DFT results

a-InGaO (In:Ga = 1:5), Ga atom (neighbours O at 1.86, 1.91, 1.93 and 1.98 Å; H at 1.80 Å; nearest metal Ga at 2.74 Å; 1.8 Å from the defect) at an O vacancy holding two H (charge +2; as one H on metal and a hydroxyl; the missing O was bonded to 1 In and 2 Ga; nearest metals Ga at 1.8 Å, Ga at 1.9 Å, In at 2.3 Å, Ga at 3.1 Å and Ga at 3.3 Å)
functional: HSE06 ΔSCF on r2SCAN geometries
remark: not checked against measurements; a learned potential made the glass; without the cell's charged background, about 0.2 eV higher per unit of positive charge
ΔBE(Ga 2p) relative to the Ga mean in the defect-free film: 0.37 eV